Calculated properties

HSE06 gives ZrHfO4 (space group P2/c) a theoretical minimum direct band gap of 5.821 eV.

PET-MAD-S 1.6 (machine-learned potential) predicts that Pd4GeSi (space group P-6m2, No. 187) has an atomic volume of 14.5 Å³/atom.

r2SCAN predicts that TiReSi (space group P-62m) (+3% uniaxial strain along [0001]) has a softest optical mode frequency at q = 0 (negative if unstable) of 145.5 cm⁻¹.

rSCAN predicts that TaSi5C5Sn (space group P3m1) has a density of electronic states g(E) within roughly 0.4 eV on either side of the Fermi level of 0.254 states/eV per atom.

PET-MAD-S 1.6 (machine-learned potential) predicts that Pb3HfSn2S9 (space group Cmmm, No. 65) has an atomic volume of 25.2 Å³/atom.

As measured, Al2O3 (R-3c) has a bulk modulus of 250 GPa (ceramic, hot-pressed, density 3.92 g/cm3, ultrasonic velocity). PBEsol predicts that θ-Al2O3 (space group C2/m, No. 12) has a bulk modulus K of 193 GPa.

PBE gives LaLuAl2O6 (space group I-42m, No. 121) (at p = 3 GPa) an a of 5.256 angstrom, a lattice constant c of 7.519 angstrom, a mass per unit volume of 7.415 g/cm³, a mean nearest-neighbor separation of 1.990 angstrom, a shortest La nearest-neighbour distance of 2.475 angstrom and a d_max from La to its first coordination shell of 2.870 angstrom.

PBEsol predicts that Pd2TeSe3 (space group P21, No. 4) (uniaxial strain ∥ [001]: -0.5%) has a d_max from Se to its first coordination shell of 2.661 angstrom and a mean transverse normal strain of 0.182 %.

rVV10 gives Cu2SnO4 (space group Fd-3m, No. 227) a density of electronic states g(E) within roughly 0.4 eV on either side of the Fermi level of 0.570 states/eV per atom, a DOS spin polarization near EF of -74.59 % and a maximum local spin moment of 0.622 μB.

PBE predicts that RbCuTe (space group P4/nmm, No. 129) (remark: without LO-TO splitting) has a highest-frequency Γ mode without LO–TO splitting of 114 cm⁻¹.

SevenNet-0 (machine-learned potential) gives PtPdSi2 (space group Pmn21) (-2% biaxial strain in the (001) plane) a strain energy of 4.725 meV per atom and a mean in-plane stress (negative in compression) of -2.486 GPa.

PBE+D3(BJ) gives InGaNAs (space group I212121) a VRH shear modulus G of 38.26 GPa, a VRH Young's modulus of 99.92 GPa, a Voigt-Reuss-Hill Poisson ratio ν_VRH of 0.306, a Vickers hardness HV from an empirical formula of 5.777 GPa, a longitudinal wave velocity of the polycrystalline aggregate of 4.818 km s⁻¹ and a speed of sound (shear waves, polycrystal) of 2.548 km s⁻¹.

PBEsol gives InGaAl2O6 (space group R3, No. 146) (+1.5% (0001) biaxial strain) a hole conductivity effective mass (directional harmonic mean) of 1.998 m0, a strain energy of 5.894 meV per atom and a mean in-plane stress (negative in compression) of 6.618 GPa.

PW91 predicts that a 2D form of HfSSe (biaxial in-plane strain ε = +2.4%) has a theoretical band gap Eg of 1.12 eV.

SevenNet-l3i5 (machine-learned potential) predicts that Ta4CN3 (space group Pm-3m, No. 221) has a longitudinal wave velocity of the polycrystalline aggregate of 5.505 km s⁻¹, a speed of sound (shear waves, polycrystal) of 2.306 km s⁻¹ and a θD^el of 350.6 K.

SevenNet-0 (machine-learned potential) predicts that RbAuC2N2 (space group R-3, No. 148) has a formation enthalpy of -0.17 eV/atom.